Formula  Symmetry  Theory  Cs 5p orbital occupancy per atom  Centroid of the occupied Cs 5p PDOS (E$_{VBM}$ = 0) [eV]  S 3p orbital occupancy per atom  Cl 3p orbital occupancy per atom  Centroid of the occupied Cl 3p PDOS (E$_{VBM}$ = 0) [eV]
Cs2SCl6  Fm-3m  r²SCAN+rVV10  6.0  -6.00  3.1  5.4  -1.54